First-principles data

crystal; case; method; remark; infrared intensity (per cell, field normal to the surface) [km/mol]
(101)-oriented alpha-cristobalite SiO2 with 4.9 Q3 Si-OH surface sites per nm²; "band of the rock of CH3 bonded to Si (mixed with the antisymmetric Si-C stretch of CH3 bonded to Si; the 2nd highest in wavenumber of 3 such; 2 modes per cell) at the reacting site before the step O-SiMe3* + SiCl4 → O-SiCl3* + SiMe3Cl (earlier: SiMe3(NMe2) binds at O-H and loses NMe2 as HNMe2), A_cell = 1.6 nm²"; r2SCAN+rVV10; not checked against measurements; 0.2